First-principles data

- amorphous InGaZnO4 (a-InGaZnO4), Zn atom (bonded to 4 O; 3.92 Å from the defect) at an O vacancy (charge +2; the missing O was bonded to 1 In and 3 Zn; nearest metals Zn at 2.0 Å, Zn at 2.1 Å, In at 2.3 Å, Zn at 2.6 Å and In at 3.2 Å): LAK on r2SCAN geometries (remark: such values missed their lab check; a learned potential made the glass) electric quadrupole interaction constant C_Q(⁶⁷Zn) 29.6 MHz